[r²SCAN + SOC] Ge3As2Te6 [R3m] (remark: The undoped crystal's own electrons and holes change the coefficient by 10 μV/K or more up to 10²⁰ per cm³ at 300 K, up to 10²⁰ at 600 K and up to 10²⁰ at 900 K, and the second set's often at heavier doping and lower temperature too. Those values hang on the overlap, and on giving electrons and holes the same relaxation time. r2SCAN can close a real gap. HSE06 gives these bands no gap): undoped conductivity over relaxation time (a, 300 K) = 26 ×10¹⁸ per Ω m s, undoped conductivity over relaxation time (a, 600 K) = 31 ×10¹⁸ per Ω m s, undoped conductivity over relaxation time (a, 900 K) = 37 ×10¹⁸ per Ω m s